Calculated properties

PBEsol on rescaled r²SCAN geometries predicts that I at a vacancy trap on the Ta sublattice of cubic tantalum monocarbide in Fm-3m, cubic (remark: not checked against measurements; the small cell strains the interstitial, raising its energy) has a log₁₀ c$_v$ for 50% I trapping at 100 °C (c$_v$ in vacancies per host atom) of -115.4, a log₁₀ c$_v$ for 50% I trapping at 400 °C (c$_v$ in vacancies per host atom) of -63.7 and a log₁₀ c$_v$ for 50% I trapping at 800 °C (c$_v$ in vacancies per host atom) of -39.8.